Calculated properties

intermediate of the gas-phase ligand exchange NbH3Cp2 + Al(CH3)3 → NbH3(CH3)Cp + Al(CH3)2Cp, singlet, with both the reactant and the product bonds | ωB97M-V//ωB97X-D3(BJ) (remark: not checked against measurements) | enthalpy relative to the separated reactants at 298 K 116.4 kJ/mol
reactant complex (RC) for the ligand-exchange reaction MoH(O)2Cl + AlH3 → MoH2(O)2 + AlH2Cl in the gas phase, 2S+1 = 1 | ωB97M-V//ωB97X-D3(BJ) (remark: not checked against measurements) | enthalpy relative to the separated reactants at 298 K -94.6 kJ/mol